(111) surface of silicon with one F atop every top-layer Si atom, etch step (*Si)3Si• + CHF3(g) → (*Si)3SiF + CHF2(g) (the dangling bond taking F from CHF3), A = 1.15 nm² per surface cell
functional: transition-state theory on HSE06-D3(BJ)//r2SCAN+rVV10 with a ωB97M-V cluster correction
remark: r2SCAN+rVV10 missed its lab check on barriers; semilocal DFT tends to lower or remove radicals' barriers
log10 of the rate in s⁻¹ at which a free site reacts over the barrier with the gas at 1 Torr, 25 °C: -15.9
log10 of the rate in s⁻¹ at which a free site reacts over the barrier with the gas at 1 Torr, 250 °C: -7.8
log10 of the rate in s⁻¹ at which a free site reacts over the barrier with the gas at 1 Torr, 600 °C: -3.2
log10 k (k in s⁻¹) at 25 °C, starting from the adsorbed state: -7.9
log10 k (k in s⁻¹) at 250 °C, starting from the adsorbed state: 1.1

a-SiO₂ with a free-OH surface coverage of 1.4 groups/nm², etch step (*O)3Si(OH) + H2O(g) → (*O)2Si(OH)2 + *OH (H2O breaking the Si-O back bond, with a neighbouring group of the surface as the proton's relay), at the silicon atom originally bound to oxygen at 1.62, 1.64, 1.64 and 1.66 Å, with the 1.64 Å bond being cleaved, 1.45 nm² slab model
functional: transition-state theory on HSE06-D3(BJ)//r2SCAN+rVV10 with a ωB97M-V cluster correction
remark: r2SCAN+rVV10 missed its lab check on barriers; a higher saddle may lie on the way; one patch of a glass that a learned potential made; one site of one small amorphous model; other bonds change too; the surface is metastable, as it has a lower form
log base 10 of the number of barrier crossings per second per open site from the gas at 250 °C and 1 Torr: -10.8
log base 10 of the number of barrier crossings per second per open site from the gas at 600 °C and 1 Torr: -6.1
log₁₀ of the surface reaction rate constant k (s⁻¹) from the adsorbed state at 25 °C: -24.6
log₁₀ of the surface reaction rate constant k (s⁻¹) from the adsorbed state at 250 °C: -8.9
log₁₀ of the surface reaction rate constant k (s⁻¹) from the adsorbed state at 600 °C: -0.7